Computed values

| compound | case | functional | Wiberg bond order from Ru to water |
|---|---|---|---|
| [Ru(H₂O)₆]²⁺(aq) | geometry: octahedral, multiplicity: 1 | ωB97M-V/SMD//B3LYP-D4 with no outer waters | 0.29 |